ZrTiPd2Si4 [Pm], Ge-on-Si substitution (site 4 of 4), dopant: Ge, 12.5% / r2SCAN meta-GGA / length of lattice vector a 4.872 Å / unit-cell parameter b 3.700 Å / unit-cell parameter c 7.054 Å / average of the 9 shortest interatomic distances from the doping site 2.731 Å / volumetric strain based on volume per atom 1.455 %
Cr2PdTe6 [P-31m], 2D sheet, 1L / DFT-LDA (remark: doubtful: it includes the strain energy of another functional's geometry) / heat of formation -0.02 eV per atom
CaNi4Si6(001) slab [I-42m], d_slab = 8.4 Å / DFT-LDA / workfunction 4.60 eV
ZrS3, Cl substituting for S (3-fold site) in a sheet, 16.7% Cl / vdW-DF2 / computed E_LUMO − E_HOMO 0.000 eV